DFT results

Compound	Case	Functional	Remark	²H C_Q [MHz]	Electric field gradient asymmetry parameter
non-crystalline InGaZnO4 formed by cooling at 270 kelvin per picosecond	H atom (neighbours Ga at 1.62 Å (which has 3 O), Zn at 1.84 Å (4 O); nearest O at 2.54 and 2.70 Å) at an O vacancy holding one H (charge +1; as H on metal; the missing O was bonded to 1 In, 1 Ga and 2 Zn; nearest metals Ga at 1.9 Å, Zn at 2.0 Å, In at 2.1 Å, Zn at 2.6 Å and Ga at 3.5 Å)	HSE06 on r2SCAN geometries	such values missed their lab check, which had only other elements; a learned potential made the glass	0.077	0.15